Crystal; Symmetry; System; Theory; Remark; Result; lab value
K2NaGaAs2; -; slab model of the (010) surface, thickness ≈ 7 Å; vdW-DF-cx; -; ionization energy 1.75 eV; -
Fe3Pt2Ni3; P4mm; Ru substituting for Fe (next to 6 Fe, 2 Ni and 4 Pt), 1 in 12; MACE-MPA-0 (machine-learned potential); -; substitution energy 0.57 eV; -
ScInS2; R-3m; Cd replacing In, 1 out of 7; HLE16; -; "net spin moment of the cell 1 μB; largest spin moment on one atom 0.323 μB"; -
BaGa3(10-11); P63/mmc; 14.5 Å thick layer; r2SCAN meta-GGA; -; surface energy 0.61 J/m²; -
tellurium (Te); Pm-3m; (001)-oriented surface, 9.5 Å thick layer; HSE12s+SOC; -; theoretical band gap 0.00 eV; bulk Te (P3121): band gap = 0.34 eV (bulk)
ZrBi; P213; neutral Bi-site vacancy, 32-site supercell, μ_Zr at the Zr-rich limit; BEEF-vdW; doubtful: it includes the strain energy of another functional's geometry; formation energy 1.96 eV; -
Pd2Au3In8; Cmmm; (010) surface, 13.0 Å film; DFT (PBEsol); -; surface energy 0.99 J/m²; -
Mn2CoNi12; C2/m; -; DFT (PBEsol); -; theoretical band gap 0.00 eV; -